First-principles data

When rhombohedral Ca3GeN3 (space group R-3) is calculated with r2SCAN, the electronic permittivity by r2SCAN is 5.89.